DFT results

[DFT-PBEsol] AlCl3, sheet, +1% biaxial strain in its plane (remark: without LO-TO splitting): highest Γ-point phonon frequency = 493 cm^-1
[DFT-PBEsol] RhPt (R-3m), -1.6% biaxial strain in the (0001) plane (remark: without LO-TO splitting): highest Γ-point phonon frequency = 233 cm^-1
[PET-OMAD-S (machine-learned potential)] Nb₄CN₃ (R3̄m) (remark: without LO-TO splitting): highest Γ-point phonon frequency = 670 cm^-1
[PET-MAD-S 1.6 (machine-learned potential)] Ga2AlN3 (P3m1), +1% biaxial strain in the (0001) plane (remark: without LO-TO splitting): highest Γ-point phonon frequency = 756 cm^-1
[DFT (LDA)] Sn2Si (P3m1) (remark: without LO-TO splitting): highest Γ-point phonon frequency = 332 cm^-1
[MACE-MPA-0 (machine-learned potential)] RuNiCu₂ (R3m) (remark: without LO-TO splitting): highest Γ-point phonon frequency = 233 cm^-1
[GFN1-xTB (tight binding)] B6N5Sb (Cm) (remark: without LO-TO splitting): highest Γ-point phonon frequency = 1060 cm^-1
[MACE-MPA-0+D3(BJ) (machine-learned potential)] Sn₂HfSiO₈ (C2) (remark: without LO-TO splitting): highest Γ-point phonon frequency = 925 cm^-1
[PET-MAD-S 1.6 (machine-learned potential)] W3Nb3PtAg (Pmmm) (remark: without LO-TO splitting): highest Γ-point phonon frequency = 231 cm^-1
[DFT (r2SCAN)] Sr2HfPbO6 (Fm-3m) (remark: without LO-TO splitting): highest Γ-point phonon frequency = 818 cm^-1
[DFT-PBE] K₂TaVO₆ (P4/mmm) (remark: without LO-TO splitting): highest Γ-point phonon frequency = 745 cm^-1
[DFT-PBE] BaCaLuAsO6 (F-43m) (remark: without LO-TO splitting): highest Γ-point phonon frequency = 756 cm^-1